Calculated properties

compound	symmetry	method	bulk modulus B_0 [GPa]
RbAu(OH)4	Amm2, no. 38	r2SCAN	30